Simulation summary

| Compound | System | Theory | Remark | Transition level below conduction band (0/-2) [eV] | Transition level below conduction band (0/-1) [eV] | Transition level below conduction band (-1/-2) [eV] |
|---|---|---|---|---|---|---|
| single O2 molecule in an interstitial position in amorphous InGaZnO4 | at a site beside a void where it rests at charge 0 as a triplet O2 molecule, with O bonded to no metal, and O bonded to Zn at 2.25 Å | HISS | a learned potential made the glass; not checked against measurements, and a related check on crystals missed; one site in one model | 1.12 | 1.33 | 0.91 |